Simulation summary

NiAs-type AlAs, neutral missing aluminum atom, simulation box of 72 atoms by GGA-PBEsol (remark: doubtful) => density of states within about 0.4 eV of the Fermi level 0.284 states/eV per atom
CuBr2 [C2/m, no. 12], substitutional aluminum on the copper site, 8.33% Al-doped, under -0.8% (001) epitaxial strain by PBE+D3(BJ) (remark: doubtful: the average over energy may be far from the value at the Fermi level itself, and can even change the other way) => density of states within about 0.4 eV of the Fermi level 0.624 states/eV per atom
GeC3Si12 [I-4m2, no. 119] by GGA-PBEsol => density of states within about 0.4 eV of the Fermi level 0.138 states/eV per atom, energy of mixing from GeSi3 and CSi3 in the P-4m2 structure 70.40 meV/atom
ordered Ga0.4Al0.6 [Immm, no. 71], neutral hydrogen at an interstitial site, simulation box of 35 atoms by GGA-PBEsol => density of states within about 0.4 eV of the Fermi level 0.382 states/eV per atom
θ-TaN by GGA-PBE => density of states within about 0.4 eV of the Fermi level 0.051 states/eV per atom
Si3C2Ge [Imm2], P substituting for C, 25% P by PBE+D3(BJ) => density of states within about 0.4 eV of the Fermi level 0.149 states/eV per atom
HfTi3CN3 [R3m, no. 160], substitutional zirconium on the hafnium site, sublattice concentration 1/4 by r²SCAN+SOC => density of states within about 0.4 eV of the Fermi level 0.346 states/eV per atom
ordered TiGe0.75Si1.25 [C2, no. 5], neutral titanium antisite on the germanium site (site 3 of 3), simulation box of 36 atoms by GGA-PBEsol => density of states within about 0.4 eV of the Fermi level 0.437 states/eV per atom
rocksalt HfN, substitutional molybdenum on the hafnium site, sublattice concentration 1/16 by DFT-LDA => density of states within about 0.4 eV of the Fermi level 0.284 states/eV per atom
MoFeAs2 [Pmn2_1, no. 31] by GGA-PBEsol => density of states within about 0.4 eV of the Fermi level 0.720 states/eV per atom, spin polarisation near the Fermi level -46.61 %, largest spin moment on one atom 1.921 μB
GePBr [C2] by rev-vdW-DF2 (remark: doubtful) => density of states within about 0.4 eV of the Fermi level 0.125 states/eV per atom
Pb3Si2C [I-4m2, no. 119] by r²SCAN+SOC => density of states within about 0.4 eV of the Fermi level 0.185 states/eV per atom
Ru2TiWO8 [Cmm2, no. 35], substitutional fluorine on the oxygen site (site 1 of 4), 3.12% F-doped by GGA-PBE (remark: doubtful: the average over energy may be far from the value at the Fermi level itself, and can even change the other way) => density of states within about 0.4 eV of the Fermi level 0.372 states/eV per atom
AgCuCo2 [P-6m2, no. 187] by GGA-PBE => density of states within about 0.4 eV of the Fermi level 1.013 states/eV per atom, spin polarisation near the Fermi level -67.58 %, largest spin moment on one atom 1.785 μB
δ-TiH2 [Fm-3m] by GGA-PBE (remark: doubtful: the average over energy may be far from the value at the Fermi level itself, and can even change the other way) => density of states within about 0.4 eV of the Fermi level 0.471 states/eV per atom
lautite (CuAsS) by PBE+D3(BJ) => density of states within about 0.4 eV of the Fermi level 0.104 states/eV per atom
MoWTaP3 [P3m1, no. 156] by DFT-LDA => density of states within about 0.4 eV of the Fermi level 0.407 states/eV per atom
LiSb [P4/mmm, no. 123] by GGA-PBEsol (remark: doubtful) => density of states within about 0.4 eV of the Fermi level 0.340 states/eV per atom
ordered Al0.75In0.25P0.25As0.5Sb0.25 [Amm2, no. 38], neutral antimony antisite on the phosphorus site, simulation box of 32 atoms by r²SCAN => density of states within about 0.4 eV of the Fermi level 0.345 states/eV per atom
Co3RuSi4 [R3, no. 146], substitutional bismuth on the silicon site (next to 5 Co, 2 Ru and 6 Si), 25% Bi-doped by DFT-LDA => density of states within about 0.4 eV of the Fermi level 0.568 states/eV per atom, net spin moment of the cell 0.000 μB, largest spin moment on one atom 0.000 μB
Pt3TeSe5 [P3m1, no. 156], substitutional antimony on the selenium site (site 2 of 5), sublattice concentration 1/20 by rev-vdW-DF2 => density of states within about 0.4 eV of the Fermi level 0.304 states/eV per atom
ordered TiSi0.875Ge0.125 [P2/m, no. 10], neutral missing silicon atom (site 1 of 5), simulation box of 32 atoms by DFT-LDA => density of states within about 0.4 eV of the Fermi level 0.683 states/eV per atom
ordered Sn0.25Si0.25Ge0.5 [P-4m2, no. 115] by GGA-PBEsol => density of states within about 0.4 eV of the Fermi level 0.059 states/eV per atom, energy of mixing from SiGe and SnGe in the F-43m structure 43.02 meV/atom
SrNbO3 [C2/m] by DFT-LDA => density of states within about 0.4 eV of the Fermi level 0.243 states/eV per atom
ordered Ge0.5SiSn0.5C [I-4m2, no. 119] by DFT-LDA => density of states within about 0.4 eV of the Fermi level 0.136 states/eV per atom
Co [Fm-3m], Mn substituting for Co, 3.7% Mn by PW91 => density of states within about 0.4 eV of the Fermi level 1.249 states/eV per atom, spin polarisation near the Fermi level -47.99 %, net spin moment of the cell 44.47 μB, largest spin moment on one atom 2.698 μB
Sn2CdTe3 [P-3m1, no. 164], neutral tellurium antisite on the cadmium site, simulation box of 24 atoms by GGA-PBEsol (remark: doubtful) => density of states within about 0.4 eV of the Fermi level 0.331 states/eV per atom
alpha-Ta2C [P-3m1], neutral C vacancy, under -1.5% of biaxial strain in the (0001) plane, 27-atom cell by r²SCAN => density of states within about 0.4 eV of the Fermi level 0.341 states/eV per atom
Mo3NbS8 [Pmm2, no. 25], neutral niobium antisite on the molybdenum site (site 2 of 3), simulation box of 24 atoms by PBE+D3(BJ) (remark: doubtful) => density of states within about 0.4 eV of the Fermi level 0.364 states/eV per atom
beta-AlCo by GGA-PBE => density of states within about 0.4 eV of the Fermi level 0.421 states/eV per atom
Al6MoTi [C2/m, no. 12], neutral oxygen at an interstitial site, simulation box of 24 atoms by GGA-PBE => density of states within about 0.4 eV of the Fermi level 0.363 states/eV per atom
Pb3SiC2, substitutional boron on the carbon site (4-fold site) in a sheet, sublattice concentration 1/8 by DFT-LDA => density of states within about 0.4 eV of the Fermi level 0.289 states/eV per atom